Calculations on ZnSnS$_{2}$ (P4mm) (cell parameters taken from CdSnS$_{2}$) with optB86b-vdW yield a density of states within about 0.2 eV of the Fermi level of 0.235 states/eV per atom and a mean Fermi velocity of 3.842 10⁵ m/s.